Within harmonic transition-state theory on rev-vdW-DF2, the reaction Mo(CH$_2$CHCHCH$_2$)* + O* → Mo(CH$_2$CHCCH$_2$)* + OH* on the Mo(110) surface (remark: this method missed its lab check on barriers; a bond is so stretched that an adsorbate may be little more than its pieces) is found to have a log10 of the backward rate constant in s⁻¹ (300 °C, per site at unit coverages) of 6.5.
surface decomposition of SiBrCl* to SiBr* + Cl* on the Si termination of tetragonal-phase MoSi$_2$(112) was studied in harmonic transition-state theory on RPBE//rev-vdW-DF2 (remark: the surface itself rearranges), where its log10 of the backward rate constant in s⁻¹ (300 °C, per site at unit coverages) equals 5.9.
Ru(PF$_2$)$_2$(PF$_3$)$_2$* dissociation into Ru(PF$_2$)$_2$(PF$_3$)* and PF$_3$* on Ru(0001) was studied in harmonic transition-state theory on r2SCAN+rVV10//rev-vdW-DF2 (remark: the same calculation in rev-vdW-DF2 missed its lab check on barriers; a ligand is bound by another atom than usual), where its log10 of the backward rate constant in s⁻¹ (300 °C, per site at unit coverages) equals 2.7.